Simulation summary

According to DFT (PBE), a sheet of WHfTe4 (+1.5% biaxial strain in its plane) has a mean nearest-neighbor separation of 2.801 Å, a geometric thickness (center to center of the outermost atoms) of 3.809 Å, a min. W–1NN distance of 2.783 Å and a first-shell W bond distance (max.) of 2.795 Å.
According to DFT (PBE), cubic Fe2ZrO4 (space group Fd-3m) (keeping the Fe2TiO4 lattice) has a mean nearest-neighbor separation of 1.980 Å and an average nearest-neighbor distance at the 4-coordinate Zr site of 1.941 Å.
At the DFT (PBEsol) level, rhombohedral Al3V2As3 (space group R32) (keeping the In3V2As3 lattice) shows a mean nearest-neighbor separation of 2.686 Å and an average nearest-neighbor distance at the 14-coordinate Al site of 3.141 Å.
According to DFT (PBEsol), rhombohedral ordered Mg0.5Hg0.5S (space group R3m) (-3.6% equibiaxial strain in (0001), other strain components zero) has a mean nearest-neighbor separation of 2.413 Å, a min. S–1NN distance of 2.391 Å and a first-shell S bond distance (max.) of 2.487 Å.
According to PBE+D3(BJ), ZrSnS3Se (space group P3m1) (on the lattice of TiSnS3Se) has a mean nearest-neighbor separation of 2.557 Å and an average nearest-neighbor distance at the 6-coordinate Zr site of 2.589 Å.
According to DFT (PBEsol), a 2D form of AlNbAs2Cl2 (keeping the AlNbAs2Br2 lattice) has a mean nearest-neighbor separation of 2.469 Å, a geometric thickness (center to center of the outermost atoms) of 3.178 Å and a mean distance between the Cl site and its first-shell neighbors of 2.554 Å.
At the DFT (PBEsol) level, rhombohedral PbCdSSe (space group R3m) (+3% equibiaxial strain in (11-20), other strain components zero) shows a mean nearest-neighbor separation of 2.850 Å, a min. Se–1NN distance of 2.893 Å and a first-shell Se bond distance (max.) of 3.044 Å.
At the DFT (PBEsol) level, monoclinic ordered Mg0.5Zn0.5SiO3 (space group Cm) (+1.5% equibiaxial strain in (100), other strain components zero) shows a mean nearest-neighbor separation of 1.718 Å, a min. Mg–1NN distance of 2.005 Å and a first-shell Mg bond distance (max.) of 2.310 Å.